DD-r2SCAN gives substitutional iridium on the hafnium site (Ir_{Hf}) in monoclinic hafnium dioxide (net spin 1 μB at charge -2 and 0 μB at charge -3) (remark: one charge is never the lowest (negative U); the host also self-traps holes; such values missed their lab check) a 0 K emission peak width (FWHM) for capture of a VBM hole by the -3 charge state of 0.46 eV.